Computed values

At the LAK on r2SCAN geometries level, an O atom (bonded to 2 In, 1 Ga and 1 Zn; 2.96 Å from the defect) at an O vacancy (charge +2; the missing O was bonded to 3 In; nearest metals In at 2.1 Å, In at 2.2 Å, In at 2.2 Å, Zn at 3.0 Å and In at 3.2 Å) in amorphous InGaZnO4 (a-InGaZnO4) (remark: such values missed their lab check; a learned potential made the glass) shows a nuclear quadrupole coupling constant C_Q of ¹⁷O of 2.07 MHz.